Task: estimate the MACE-MPA-0 (machine-learned potential) result for CoPt$_{2}$Ni$_{9}$ in P4/mmm.
Answer: cell volume per atom 12 Å^3/atom

Task: estimate the MEAM (force field) result for Cr$_{3}$Ni$_{5}$ in Cmmm.
Answer: K$_{0}$ 188 GPa

Q: What does DD-PBE0 give for NaCdF3 in R3c (-2% uniaxial strain along [11-20])?
A: The calculated band gap is 8.3 eV.

Q: What does HSEsol+SOC give for W$_{2}$ZnC in R$\bar{3}$m?
A: The density of states N(E) averaged over approximately E$_{F}$ ± 0.2 eV is 0.328 states/eV per atom and the avg. Fermi velocity v$_{F}$ is 4.250 10⁵ m/s.

Q: What does LDA give for LaFePdSb$_{2}$ in P4/nmm?
A: The density of states N(E) averaged over approximately E$_{F}$ ± 0.2 eV is 0.830 states/eV per atom.

Task: estimate the r²SCAN result for Hf$_{2}$FePtSb$_{2}$ in I$\bar{4}$2d (biaxially strained by +2.4% in the (001) plane, cell otherwise fixed) (remark: doubtful: two programs disagree under PBEsol).
Answer: ΔE vs. the undeformed cell 23.93 meV atom⁻¹

Task: estimate the r²SCAN result for WReS$_{2}$Se$_{2}$ in P3m1.
Answer: density of states N(E) averaged over approximately E$_{F}$ ± 0.2 eV 0.612 states/eV per atom

Task: estimate the PET-MAD-S 1.6 (machine-learned potential) result for ordered Cd$_{0.25}$Zn$_{0.75}$S$_{0.625}$Te$_{0.375}$ in P3m1.
Answer: cell volume per atom 24 Å^3/atom